Calculations on a neutral Ag atom interacting with a neutral Ta atom in vacuum (lowest state found, referenced to the free atoms) with scalar-relativistic Hartree-Fock (remark: not checked against measurements; lacks spin-orbit coupling, which matters here) yield an interaction energy (1.1 Å apart) of 154.4 eV, an interaction energy (1.2 Å apart) of 98.77 eV, an interaction energy (1.3 Å apart) of 64.06 eV, an interaction energy (1.4 Å apart) of 42.24 eV, an interaction energy (1.5 Å apart) of 28.20 eV and an interaction energy (1.6 Å apart) of 19.12 eV. Calculations on a neutral C atom interacting with a neutral Sb atom in vacuum (lowest state found, referenced to the free atoms) with scalar-relativistic CCSD(T) (remark: not checked against measurements; the basis may hold a barely bound electron too tightly) yield an interaction energy (0.15 Å apart) of 10054.0 eV. With scalar-relativistic ωB97M-V, we obtain for a neutral Si atom interacting with a neutral Lu atom in vacuum (lowest state found, referenced to the free atoms) (remark: not checked against measurements) an interaction energy (1.2 Å apart) of 48.49 eV, an interaction energy (1.3 Å apart) of 31.20 eV, an interaction energy (1.4 Å apart) of 20.14 eV, an interaction energy (1.5 Å apart) of 12.95 eV, an interaction energy (1.6 Å apart) of 8.190 eV and an interaction energy (1.8 Å apart) of 2.734 eV. With scalar-relativistic PBE0, we obtain for a neutral Co atom interacting with a neutral I atom in vacuum (lowest state found, referenced to the free atoms) (remark: not checked against measurements) an interaction energy (0.3 Å apart) of 8831.0 eV, an interaction energy (0.35 Å apart) of 5952.4 eV, an interaction energy (0.4 Å apart) of 4170.2 eV, an interaction energy (0.45 Å apart) of 2985.5 eV, an interaction energy (0.5 Å apart) of 2130.6 eV and an interaction energy (0.6 Å apart) of 1142.7 eV. With scalar-relativistic ωB97M-V, we obtain for a neutral Cl atom interacting with a neutral Hg atom in vacuum (lowest state found, referenced to the free atoms) (remark: not checked against measurements) an interaction energy (2.2 Å apart) of -1.011 eV. Calculations on an isolated pair of neutral Ga and Cd atoms (lowest electronic state found, relative to the separate atoms) with scalar-relativistic ωB97M-V (remark: not checked against measurements) yield an interaction energy (0.7 Å apart) of 690.5 eV, an interaction energy (0.8 Å apart) of 426.4 eV, an interaction energy (0.9 Å apart) of 270.6 eV, an interaction energy (1 Å apart) of 172.1 eV, an interaction energy (1.1 Å apart) of 107.9 eV and an interaction energy (1.2 Å apart) of 68.44 eV. With scalar-relativistic Hartree-Fock, we obtain for an isolated pair of neutral Be and Fe atoms (lowest electronic state found, relative to the separate atoms) (remark: not checked against measurements) an interaction energy (1.4 Å apart) of 5.974 eV, an interaction energy (1.5 Å apart) of 4.548 eV, an interaction energy (1.6 Å apart) of 3.567 eV, an interaction energy (1.8 Å apart) of 2.191 eV and an interaction energy (2 Å apart) of 1.171 eV. Calculations on a pair of neutral Mg atoms in vacuum (lowest state found, referenced to the free atoms) with scalar-relativistic r2SCAN (remark: not checked against measurements) yield an interaction energy (2.4 Å apart) of 0.996 eV, an interaction energy (2.6 Å apart) of 0.461 eV, an interaction energy (2.8 Å apart) of 0.153 eV, an interaction energy (3 Å apart) of -0.012 eV and an interaction energy (3.25 Å apart) of -0.103 eV. With scalar-relativistic PBE0, we obtain for a neutral O atom interacting with a neutral Ti atom in vacuum (lowest state found, referenced to the free atoms) (remark: not checked against measurements) an interaction energy (0.9 Å apart) of 34.46 eV, an interaction energy (1 Å apart) of 17.38 eV, an interaction energy (1.1 Å apart) of 7.099 eV, an interaction energy (1.2 Å apart) of 0.638 eV, an interaction energy (1.3 Å apart) of -3.353 eV and an interaction energy (1.4 Å apart) of -5.624 eV. With scalar-relativistic Hartree-Fock, we obtain for a neutral Sb atom interacting with a neutral Pt atom in vacuum (lowest state found, referenced to the free atoms) (remark: not checked against measurements) an interaction energy (0.9 Å apart) of 513.5 eV, an interaction energy (1 Å apart) of 327.2 eV and an interaction energy (1.1 Å apart) of 211.7 eV. With scalar-relativistic r2SCAN, we obtain for a neutral Cr atom interacting with a neutral Br atom in vacuum (lowest state found, referenced to the free atoms) (remark: not checked against measurements) an interaction energy (1.2 Å apart) of 47.79 eV, an interaction energy (1.3 Å apart) of 30.38 eV, an interaction energy (1.4 Å apart) of 18.89 eV, an interaction energy (1.5 Å apart) of 11.14 eV, an interaction energy (1.6 Å apart) of 5.897 eV and an interaction energy (1.8 Å apart) of -0.001 eV. Calculations on a neutral Tc atom interacting with a neutral Os atom in vacuum (lowest state found, referenced to the free atoms) with scalar-relativistic CCSD(T) (remark: not checked against measurements; lacks spin-orbit coupling, which matters here) yield an interaction energy (1.2 Å apart) of 82.73 eV, an interaction energy (1.3 Å apart) of 47.30 eV, an interaction energy (1.4 Å apart) of 26.02 eV, an interaction energy (1.5 Å apart) of 13.13 eV and an interaction energy (1.6 Å apart) of 5.505 eV. With scalar-relativistic ωB97M-V, we obtain for a neutral Li atom interacting with a neutral Al atom in vacuum (lowest state found, referenced to the free atoms) (remark: not checked against measurements) an interaction energy (1.2 Å apart) of 8.558 eV, an interaction energy (1.3 Å apart) of 6.357 eV, an interaction energy (1.4 Å apart) of 4.686 eV, an interaction energy (1.5 Å apart) of 3.391 eV, an interaction energy (1.6 Å apart) of 2.385 eV and an interaction energy (1.8 Å apart) of 1.041 eV. With scalar-relativistic LDA, we obtain for a neutral F atom interacting with a neutral Mn atom in vacuum (lowest state found, referenced to the free atoms) (remark: not checked against measurements) an interaction energy (1.5 Å apart) of -4.538 eV. Calculations on a neutral Cu atom interacting with a neutral Sn atom in vacuum (lowest state found, referenced to the free atoms) with scalar-relativistic LDA (remark: not checked against measurements) yield an interaction energy (2.2 Å apart) of -2.771 eV. With scalar-relativistic PBE0, we obtain for a neutral Ga atom interacting with a neutral Pd atom in vacuum (lowest state found, referenced to the free atoms) (remark: not checked against measurements) an interaction energy (0.3 Å apart) of 8905.7 eV, an interaction energy (0.35 Å apart) of 5957.5 eV, an interaction energy (0.4 Å apart) of 4144.5 eV, an interaction energy (0.45 Å apart) of 2994.2 eV, an interaction energy (0.5 Å apart) of 2149.5 eV and an interaction energy (0.6 Å apart) of 1128.9 eV. Calculations on a neutral Ti atom interacting with a neutral Ag atom in vacuum (lowest state found, referenced to the free atoms) with scalar-relativistic PBE0 (remark: not checked against measurements) yield an interaction energy (0.25 Å apart) of 10594.7 eV, an interaction energy (0.3 Å apart) of 6942.5 eV, an interaction energy (0.35 Å apart) of 4662.3 eV, an interaction energy (0.4 Å apart) of 3262.1 eV, an interaction energy (0.45 Å apart) of 2351.8 eV and an interaction energy (0.5 Å apart) of 1740.8 eV. With scalar-relativistic ωB97M-V, we obtain for a neutral Mn atom interacting with a neutral Hg atom in vacuum (lowest state found, referenced to the free atoms) (remark: not checked against measurements) an interaction energy (0.7 Å apart) of 764.1 eV, an interaction energy (0.8 Å apart) of 445.5 eV, an interaction energy (0.9 Å apart) of 272.2 eV, an interaction energy (1 Å apart) of 172.6 eV, an interaction energy (1.1 Å apart) of 113.1 eV and an interaction energy (1.2 Å apart) of 76.44 eV. Calculations on a neutral He atom interacting with a neutral Ba atom in vacuum (lowest state found, referenced to the free atoms) with scalar-relativistic MP2 (remark: not checked against measurements) yield an interaction energy (3.75 Å apart) of 0.065 eV and an interaction energy (4 Å apart) of 0.040 eV. With scalar-relativistic Hartree-Fock, we obtain for an isolated pair of neutral Br and Kr atoms (lowest electronic state found, relative to the separate atoms) (remark: not checked against measurements) an interaction energy (1.3 Å apart) of 56.17 eV, an interaction energy (1.4 Å apart) of 39.24 eV, an interaction energy (1.5 Å apart) of 27.96 eV, an interaction energy (1.6 Å apart) of 20.50 eV, an interaction energy (1.8 Å apart) of 11.11 eV and an interaction energy (2 Å apart) of 5.923 eV. With scalar-relativistic CCSD(T), we obtain for an isolated pair of neutral He and Co atoms (lowest electronic state found, relative to the separate atoms) (remark: not checked against measurements; less sure, as one determinant describes the pair poorly) an interaction energy (1.8 Å apart) of 0.917 eV. Calculations on a neutral Fe atom interacting with a neutral Tc atom in vacuum (lowest state found, referenced to the free atoms) with scalar-relativistic MP2 (remark: not checked against measurements; far from CCSD(T), as second order isn't enough) yield an interaction energy (1.2 Å apart) of 27.33 eV, an interaction energy (1.3 Å apart) of 10.98 eV, an interaction energy (1.4 Å apart) of 1.371 eV and an interaction energy (1.6 Å apart) of -5.853 eV. Calculations on a neutral Cr atom interacting with a neutral I atom in vacuum (lowest state found, referenced to the free atoms) with scalar-relativistic Hartree-Fock (remark: not checked against measurements) yield an interaction energy (2.2 Å apart) of -0.563 eV. Calculations on a neutral Co atom interacting with a neutral Ni atom in vacuum (lowest state found, referenced to the free atoms) with scalar-relativistic CCSD(T) (remark: not checked against measurements) yield an interaction energy (0.25 Å apart) of 8060.3 eV, an interaction energy (0.3 Å apart) of 5211.2 eV, an interaction energy (0.35 Å apart) of 3555.7 eV, an interaction energy (0.4 Å apart) of 2476.1 eV, an interaction energy (0.45 Å apart) of 1691.3 eV and an interaction energy (0.5 Å apart) of 1176.7 eV. With scalar-relativistic MP2, we obtain for a neutral F atom interacting with a neutral Xe atom in vacuum (lowest state found, referenced to the free atoms) (remark: not checked against measurements) an interaction energy (0.2 Å apart) of 8775.5 eV, an interaction energy (0.25 Å apart) of 5406.6 eV, an interaction energy (0.3 Å apart) of 3579.5 eV, an interaction energy (0.35 Å apart) of 2499.3 eV, an interaction energy (0.4 Å apart) of 1788.8 eV and an interaction energy (0.45 Å apart) of 1294.8 eV. With scalar-relativistic ωB97M-V, we obtain for an isolated pair of neutral Ga and Kr atoms (lowest electronic state found, relative to the separate atoms) (remark: not checked against measurements) an interaction energy (0.6 Å apart) of 1017.2 eV, an interaction energy (0.7 Å apart) of 571.6 eV, an interaction energy (0.8 Å apart) of 330.2 eV, an interaction energy (0.9 Å apart) of 202.2 eV, an interaction energy (1 Å apart) of 130.0 eV and an interaction energy (1.1 Å apart) of 86.37 eV. Calculations on a neutral N atom interacting with a neutral Rb atom in vacuum (lowest state found, referenced to the free atoms) with scalar-relativistic CCSD(T) (remark: not checked against measurements) yield an interaction energy (1.6 Å apart) of 3.054 eV, an interaction energy (1.8 Å apart) of 1.596 eV, an interaction energy (2 Å apart) of 0.192 eV and an interaction energy (2.2 Å apart) of -0.530 eV. With scalar-relativistic Hartree-Fock, we obtain for a neutral Co atom interacting with a neutral Ge atom in vacuum (lowest state found, referenced to the free atoms) (remark: not checked against measurements) an interaction energy (1.2 Å apart) of 40.73 eV, an interaction energy (1.3 Å apart) of 26.64 eV, an interaction energy (1.4 Å apart) of 17.81 eV, an interaction energy (1.5 Å apart) of 12.01 eV, an interaction energy (1.6 Å apart) of 7.817 eV and an interaction energy (1.8 Å apart) of 3.022 eV. Calculations on a neutral Ne atom interacting with a neutral Ag atom in vacuum (lowest state found, referenced to the free atoms) with scalar-relativistic Hartree-Fock (remark: not checked against measurements) yield an interaction energy (0.2 Å apart) of 8732.0 eV, an interaction energy (0.25 Å apart) of 5371.9 eV, an interaction energy (0.3 Å apart) of 3512.3 eV, an interaction energy (0.35 Å apart) of 2428.5 eV, an interaction energy (0.4 Å apart) of 1750.1 eV and an interaction energy (0.45 Å apart) of 1275.4 eV. With scalar-relativistic Hartree-Fock, we obtain for an isolated pair of neutral Ge and Xe atoms (lowest electronic state found, relative to the separate atoms) (remark: not checked against measurements) an interaction energy (0.3 Å apart) of 10226.1 eV, an interaction energy (0.35 Å apart) of 6933.3 eV, an interaction energy (0.4 Å apart) of 4869.2 eV, an interaction energy (0.45 Å apart) of 3425.1 eV, an interaction energy (0.5 Å apart) of 2478.5 eV and an interaction energy (0.6 Å apart) of 1404.0 eV. Calculations on a neutral Mg atom interacting with a neutral Bi atom in vacuum (lowest state found, referenced to the free atoms) with scalar-relativistic Hartree-Fock (remark: not checked against measurements; lacks spin-orbit coupling, which matters here) yield an interaction energy (1 Å apart) of 135.0 eV, an interaction energy (1.1 Å apart) of 88.49 eV, an interaction energy (1.2 Å apart) of 59.57 eV, an interaction energy (1.3 Å apart) of 41.18 eV, an interaction energy (1.4 Å apart) of 29.17 eV and an interaction energy (1.5 Å apart) of 21.03 eV. Calculations on an isolated pair of neutral Nb and Mo atoms (lowest electronic state found, relative to the separate atoms) with scalar-relativistic MP2 (remark: not checked against measurements) yield an interaction energy (1 Å apart) of 178.0 eV, an interaction energy (1.1 Å apart) of 103.9 eV, an interaction energy (1.2 Å apart) of 59.09 eV, an interaction energy (1.3 Å apart) of 31.35 eV and an interaction energy (2 Å apart) of -2.643 eV.